Computed values

r2SCAN meta-GGA gives Cs₃TlF₆ [P2₁/c] a formation energy per atom of -2.65 eV/atom.